Calculated properties

orthorhombic Sb2Se3 [Pnma], interstitial Na by r2SCAN+rVV10 → shortest Na–Se separation, defect charge +1 2.88 angstrom
rhombohedral Bi$_{2}$Se$_{3}$, Na$_{Bi}$ by r2SCAN+rVV10 → shortest Na–Se separation, defect charge -2 2.91 angstrom, off-centre displacement of the Na atom at charge -2 0.01 angstrom